MoReB$_{2}$ (space group #109); MACE-MPA-0 (machine-learned potential); C44: 200.9 GPa
Al$_{5}$GaAs$_{6}$ (space group #157); PET-MAD-S 1.6 (machine-learned potential); C44: 31.96 GPa; ν$_{VRH}$: 0.257; H$_{V}$ (empirical estimate): 5.993 GPa; aggregate compressional wave velocity V$_{P}$: 5.541 km s⁻¹; polycrystalline transverse sound velocity: 3.171 km s⁻¹; Debye temperature Θ$_{D}$ from the average sound velocity: 369.2 K
Ti$_{4}$Cr$_{2}$CN (space group #164); PET-OMat-S (machine-learned potential); C44: 27.82 GPa; ν$_{VRH}$: 0.438; aggregate compressional wave velocity V$_{P}$: 6.344 km s⁻¹; polycrystalline transverse sound velocity: 2.115 km s⁻¹; Debye temperature Θ$_{D}$ from the average sound velocity: 306.6 K
MgZn$_{4}$S$_{5}$ (space group #160); SevenNet-l3i5 (machine-learned potential); C44: 22.41 GPa